crystal, space group, case, theory, result
NiCaGe, Pnma, -, r²SCAN, G 39 GPa; Young's modulus 100 GPa
BiPd2O4, P-1, "neutral O vacancy, O-rich", r²SCAN, E_form 1.95 eV
Lu8Bi7O32As, C2, -, r2SCANh, average volume per atom 12.4 Å³/atom
BiY3S6, P21/m, -, r²SCAN, average volume per atom 24.0 Å³/atom
Zn23Mg12CaO36, Cm, -, r2SCANh, net spin moment 0.00 Bohr magnetons per atom
Be2TeSe, P-4m2, -, r2SCAN+rVV10, ⟨γ⟩_Wulff 0.59 J/m²; surface area fraction of the dominant form on the equilibrium crystal shape 69 %; flatness of the crystal's equilibrium form 1.02; elongation of the Wulff shape 1; Wulff crystal sphericity 0.904; energy of formation for a particle 5 nanometres in size -0.565 eV per atom
Cr3Si-type Nb3Si, -, -, GGA-PBEsol, G 88 GPa; Young's modulus 228 GPa
Mg5ZnN4, Pmmn, -, "the study of doping limits (r2SCAN, against HSE06's band edges)", n-type Fermi-level pinning position below the conduction band edge -0.06 eV; E_F − E_V at the p-type doping limit 0.95 eV